Calculated properties

Mg3Pt2 [P-3m1] by r2SCAN+SOC -> cell volume per atom 18 Å³ per atom
Al3Ga4Sb4As3 [Imm2] by PET-OMat-S (machine-learned potential) -> Debye characteristic temperature from elastic data 284.8 K